At the HSE06 level, $\mathrm{Fe_{Al}}$ in wurtzite AlN (q = -1, 4 unpaired spins) shows a separation between the iron atom and each of its 3 nearest nitrogen atoms of 2.02 angstrom, a force constant k of the Fe–N stretch (3 nearest N atoms) of 6.6 eV/Å², a distance between Fe and its 4th closest N neighbour of 2.05 angstrom and a k$_{stretch}$(Fe–N) for the 4th nearest N of 5.4 eV/Å². At the HSE06 level, $\mathrm{Fe_{Si}}$ in beta-Si$_3$N$_4$ (q = -2, 4 unpaired spins) (remark: its small supercell probably lowers the symmetry) shows a separation between the iron atom and each of its 3 nearest nitrogen atoms of 1.94 angstrom, a force constant k of the Fe–N stretch (3 nearest N atoms) of 10.1 eV/Å², a distance between Fe and its 4th closest N neighbour of 1.97 angstrom and a k$_{stretch}$(Fe–N) for the 4th nearest N of 8.7 eV/Å².